TiAgAl2 (space group P4mm) by PBEsol+DMFT → maximum dynamically screened moment of a d shell in the paramagnetic state 0.200 Bohr magnetons, largest instantaneous d-shell moment m_inst 1.681 Bohr magnetons, quasiparticle mass renormalisation 1.171
Zr4NbGa3 (space group I4/mcm), Ta at the Zr position, 12.5% Ta by r2SCAN → density of states within about 0.4 eV of the Fermi energy 0.846 states/eV per atom
(010) Na2CuF4 surface (space group P21/c), 4.6 Å film by LDA → magnetization M 0.14 μB/atom
BaSr2Cu3As3 (space group R32) by r2SCAN → E_f -0.91 eV/atom
ordered Hf2Zr0.5Ti0.5N2O3 (space group Cm) by r2SCAN → electron effective mass m* 1.66 m_e
La4SnSb2 (space group I-42d), In at the Sn position, 1 in 4 by MACE-MPA-0 (machine-learned potential) → ΔE_sub 0.91 eV
(001) WCr surface (space group Imma), 17.0 Å film by r2SCAN → E_vac − E_F 4.87 eV
(010) SrZn2F6 surface (space group C2/m), 6.0 Å film by PBEsol → E_vac − E_CBM 2.69 eV
Mg6Y6PdPtAg2Al2 (space group P-6) by SevenNet-0 (machine-learned potential) → volume 23.0 A^3/atom
(110) BaSr4Ca8 surface (space group C2/m), 15.5 Å film by HSE06 → density of states within about 0.2 eV of the Fermi energy 1.011 states/eV per atom
BaSi2 (space group P6/mmm), neutral Ba interstitial, 36-atom cell by r²SCAN+SOC → density of states within about 0.4 eV of the Fermi energy 0.457 states/eV per atom
Ga2GeO5 (space group Cmcm) by HSE06+BSE → BSE refractive index at 589 nm 1.978
(010) RbGaP surface (space group C2/m), 5.9 Å film by N12-SX → ionization energy 2.59 eV
(010) Ag3BiTe4 surface (space group Pmn21), 15.5 Å film by PBEsol → γ_surf 0.22 J/m²
HfAg3S4 (space group P-43m), vanadium at the Hf position, 1 in 4 by r²SCAN+SOC → density of states within about 0.4 eV of the Fermi energy 0.574 states/eV per atom
ScGe2TaO8 (space group I-4), Mo substituting for Ta, 1 in 4 by SOGGA → calculated occupied-unoccupied gap 0.889 eV
(100) LaNiAgSi2 surface (space group P4/nmm), 4.2 Å film by PBEsol → E_vac − E_F 3.16 eV
CrVMoO7 (space group P-1), Ti at the Cr position, 1 in 4 by HSE06 → calculated largest E_g near the Fermi energy 1.994 eV, calculated occupied-unoccupied gap 1.994 eV, net spin magnetisation per cell 10 Bohr magnetons, largest on-site spin moment 2.561 Bohr magnetons
TiCo4Ni (space group F-43m) by PBEsol → density of states within about 0.4 eV of the Fermi energy 1.363 states/eV per atom, near-E_F spin polarization -60.57 %, largest on-site spin moment 1.356 Bohr magnetons
V8Zn (space group I4/mmm), neutral B interstitial, 27-atom cell, Zn-rich by PBEsol → defect formation energy 1.07 eV
Ag3AuSn (space group Cm) by r2SCAN → volume 18.6 A^3/atom
L12 TiPd3, Si at the Pd position, 1 in 24 by HSE06 → density of states within about 0.4 eV of the Fermi energy 0.703 states/eV per atom
Zr2PdNi3In2 (space group P-4m2), Hf at the Zr position, 1 in 8 by HSE06 → density of states within about 0.4 eV of the Fermi energy 0.515 states/eV per atom
Cd4Zn3S6Se (space group R3m), neutral Cd interstitial, 42-atom cell, from the pure elements by optPBE-vdW (remark: doubtful: it includes the strain energy of another functional's geometry) → defect formation energy 2.42 eV